Computed values

* Co [Fm3̄m], substitutional Fe: RPBE local moment on the solute 2.6 μB, change in the total moment from the defect 0.9 μB